rev-vdW-DF2 run on the reaction Al(Me-amd)(CH3)2* → Al(CH3)2* + Me-amd* on Al/Ni-terminated NiAl(110), Me-amd: N,N'-dimethylacetamidinate (remark: this method missed its lab check) finished: activation barrier from the adsorbed reactant = 0.32 eV, energy of the transition state relative to the gas-phase reactant = -1.05 eV